## Mg6PdIn (P4/mmm)
r2SCAN meta-GGA results
formation energy from the elements: -0.2 eV per atom

## Ag5TeSe2 (I4/mmm)
r2SCAN+rVV10 results
unscreened free-electron (Drude) plasma energy: 2.95 eV
minimum unscreened plasma energy over polarizations: 2.77 eV
lowest plasmon energy: 11.17 eV
solar absorptivity of the opaque material: 61 %
visible light transmission (VLT) through a 10 nm film: 46 %
bandwidth of hyperbolic dispersion: 0.00 eV